{"formula": "W3MoS6Se2", "sg": "#44", "xc": "rev-vdW-DF2", "formation energy [eV/atom]": -0.9}
{"formula": "V4SeTe7", "sg": "#156", "xc": "rev-vdW-DF2", "formation energy [eV/atom]": -0.3}
{"formula": "AlBNAs", "sg": "#187", "xc": "PET-OMAD-S+D3(BJ) (machine-learned potential)", "formation energy [eV/atom]": -0.1}
{"formula": "LiSrVO4", "sg": "Cmcm", "xc": "PBE+U", "formation energy [eV/atom]": -2.8}
{"formula": "Li2TaNbSe6", "sg": "#148", "xc": "DFT-PBEsol", "formation energy [eV/atom]": -0.8}
{"formula": "Ti3Zr3C4", "sg": "#156", "xc": "DFT-r2SCAN", "formation energy [eV/atom]": -0.8}
{"formula": "Al6AsSb5", "sg": "Cm", "xc": "DFT-PBEsol", "formation energy [eV/atom]": -0.2}
{"formula": "BaCd2S3", "sg": "Cmmm", "xc": "DFT-PBE", "remark": "doubtful: it includes the strain energy of another functional's geometry", "formation energy [eV/atom]": -0.9}
{"formula": "CaAl2HfO6", "sg": "#121", "xc": "MACE-MPA-0 (machine-learned potential)", "formation energy [eV/atom]": -3.2}
{"formula": "Ni5Cu3In4", "sg": "#156", "xc": "DFT-r2SCAN", "remark": "doubtful: it includes the strain energy of another functional's geometry", "formation energy [eV/atom]": 0.0}
{"formula": "Ru2Cu", "sg": "#140", "xc": "DFT-PBE", "remark": "doubtful: it includes the strain energy of another functional's geometry", "formation energy [eV/atom]": 0.5}
{"formula": "K2TaNbS6", "sg": "#123", "xc": "DFT-PBE", "remark": "doubtful: it includes the strain energy of another functional's geometry", "formation energy [eV/atom]": -1.0}
{"formula": "CuGaSn2O6", "sg": "Pmm2", "xc": "MACE-MPA-0 (machine-learned potential)", "formation energy [eV/atom]": -1.3}
{"formula": "Co3Pd2Ni2", "sg": "R3m", "xc": "DFT-PBE", "formation energy [eV/atom]": 0.1}
{"formula": "NbSnS2Se2", "sg": "Cm", "xc": "PBE+D3(BJ)", "formation energy [eV/atom]": -0.5}
{"formula": "Sr3GeSe4", "sg": "#221", "xc": "DFT-PBEsol", "formation energy [eV/atom]": -1.5}